| Formula | Symmetry | System | Functional | Distance from He to its nearest atom (at the core) [Å] | Löwdin charge of He (at the core) [e] | Distance of its best site from the core's centre [Å] | Excess Voronoi volume of its best site in the clean core [%] |
|---|---|---|---|---|---|---|---|
| W | Im-3m | interstitial He at the ⟨100⟩ edge dislocation, ⟨100⟩(011) slip system, dislocation line along ⟨011⟩, one defect every 8.9 Å along the dislocation | PBEsol | 1.81 | 0.18 | 0.9 | 14.2 |